formula, symmetry, case, functional, remark, result
Pt12Ni3Cu, P4/mmm, -, PBEsol, -, density of states within about 0.4 eV of the Fermi level 1.344 states/eV per atom; spin polarisation near the Fermi level -21.42 %; shear modulus (Hill average) 99.13 GPa; Young's modulus (Hill average) 264.8 GPa; elastic constant C11 365.4 GPa; elastic constant C12 217.8 GPa
In8N3As5, I-4m2, "Vac_As^0 (site 1 of 2), simulation box of 32 atoms", HSE06, -, density of states within about 0.4 eV of the Fermi level 0.100 states/eV per atom
PtNi6Zn2, C2/m, -, MACE-MPA-0 (machine-learned potential), -, shear modulus (Hill average) 67.32 GPa; Young's modulus (Hill average) 179.2 GPa; Poisson's ratio (Hill average) 0.331; longitudinal speed of sound in a polycrystal 5.061 km/s; transverse speed of sound in a polycrystal 2.544 km/s; elastic Debye temperature 370.7 K
In2Ga2AlN5, Cm, "As_N (next to 2 Ga and 2 In), 1-in-25 replacement", r2SCAN+D3(BJ), -, substitution energy 2.6 eV
RhPt4, -, "slab cut parallel to the (110) plane, t_film ≈ 9 Å, surface ∥ parent {210}_cubic, outermost Pt → Pd", HSE06, -, work function 5.1 eV
ordered TiIn0.5Al0.5, P4/mmm, -, HSE06, doubtful: it includes the strain energy of another functional's geometry, formation energy -0.3 eV per atom
VNi, P4/mmm, "(1 1 0)-oriented surface, 5.3 Å slab", HSE06, -, work function 4.3 eV
Zr4Pt2NiPd, Pm, -, HSE06, -, formation energy -0.9 eV per atom
WRu3CoSi5, P4mm, "(1 1 0)-oriented surface, 6.2 Å slab", HSE06, -, calculated band gap 0.0 eV
CaZn2GaAl, I-4m2, "In_Zn, 1-in-10 replacement", PBEsol, -, substitution energy 0.3 eV
Y4Se3O2, C2/m, "Te substituting for Se (6-fold site), 1 in 9", r2SCAN+rVV10+SOC, -, density of states within about 0.4 eV of the Fermi level 0.322 states/eV per atom
VNiGa, I4mm, "Va_Ni^0, 27-site supercell, all Δμ = 0 relative to the elemental phases", r2SCAN, -, formation energy 1.4 eV
ScPdZn4, F-43m, "H_i^0, simulation box of 24 atoms", MVS, -, density of states within about 0.4 eV of the Fermi level 0.533 states/eV per atom
Fe2Co2Ni, R3m, -, r2SCAN, -, density of states within about 0.2 eV of the Fermi level 0.870 states/eV per atom; spin polarisation near the Fermi level -69.87 %; largest spin moment on one atom 2.902 μB
ScTi2Sb, Cmcm, "(010) surface, 9.8 Å film", r2SCAN, -, work function 2.5 eV
HgZnSSe, Pm, -, r2SCAN, -, mean electron effective mass 0.08 electron masses
copper(II) tantalate (CuTa2O6), Immm, -, LC-ωPBE, -, calculated gap between filled and empty levels 8.043 eV; largest spin moment on one atom 0.754 μB
LiFeSn2O6, C2/c, "(0 0 1)-oriented surface, 5.5 Å slab", r2SCAN, not the ground state, ionization potential 6.7 eV
Cd2Zn3O5, Imm2, "Ga substituting for Cd, 1 in 6", MACE-MPA-0 (machine-learned potential), -, substitution energy -1.7 eV
AlB2-type TiB2, P6/mmm, "Ge substituting for Ti, 1 in 8", rMS-RPBEl, doubtful: it includes the strain energy of another functional's geometry, substitution energy 6.9 eV
YbCu2Si2, I4/mmm, "(1 0 0)-oriented surface, 7.8 Å slab", v2-sregTM, -, density of states within about 0.2 eV of the Fermi level 0.352 states/eV per atom
La4P3F, Cmmm, -, GAM, -, density of states within about 0.4 eV of the Fermi level 0.899 states/eV per atom
HfTi2N2, Immm, "(1 0 0)-oriented surface, 9.3 Å slab", HSE06, -, density of states within about 0.2 eV of the Fermi level 0.381 states/eV per atom
NbV6Mo2, C2/m, "(1 0 0)-oriented surface, 9.1 Å slab", r2SCAN+D3(BJ)-ATM+SOC, -, density of states within about 0.2 eV of the Fermi level 1.120 states/eV per atom
Ba3Al2GeSi, Imm2, -, PET-MAD-S 1.6 (machine-learned potential), -, formation energy -0.5 eV per atom
Y2Pt4Ga3Si, P-4m2, -, rMS-RPBEl, -, density of states within about 0.4 eV of the Fermi level 0.428 states/eV per atom
fergusonite lanthanum niobate, -, "Ru_Nb, 1-in-4 replacement", SOGGA11, -, net spin moment of the cell 0.999 μB; largest spin moment on one atom 0.605 μB
Mg3PdCu, Cmcm, "(1 0 0)-oriented surface, 6.7 Å slab", rev-vdW-DF2, doubtful: it includes the strain energy of another functional's geometry, surface energy 1.1 J/m²
Bi2InSb3Te9, P3m1, "Vac_Te^0 (site 4 of 9), 45-site supercell, all Δμ = 0 relative to the elemental phases", SevenNet-0+D3(BJ) (machine-learned potential), -, formation energy 1.3 eV
Zn5HgSe4Te2, P31m, -, r2SCAN, -, volume 26 Å³ per atom
SrGa2Si2, P-3m1, "(11-20) surface, 6.3 Å film", MS-PBEl, doubtful: it includes the strain energy of another functional's geometry, surface energy 0.6 J/m²
KNaCuS2, Cmc21, -, AM05, -, density of states within about 0.4 eV of the Fermi level 0.389 states/eV per atom